crystal, symmetry, case, theory, result
Hf3ZrO8, "I-42m, no. 121", "point defect Bi_Zr, site fraction 1/5", DD-r2SCANH, calculated widest gap near the Fermi level 3.579 eV; calculated gap between filled and empty levels 1.708 eV; net spin moment of the cell 1 μB; largest spin moment on one atom 0.195 μB
Zr2NiAsP (11-20), "P63/mmc, no. 194", 7.6-Å-thick slab, HSE06, density of states within about 0.2 eV of the Fermi level 0.443 states/eV per atom
RbMoPO5Cl, P4/nmm, "(100) surface, 6.5 Å film", SOGGA, largest spin moment on one atom 0.830 μB
Hf5Si3, "P63/mcm, no. 193", "point defect Sb_Si, site fraction 1/12", HSEsol, density of states within about 0.4 eV of the Fermi level 0.372 states/eV per atom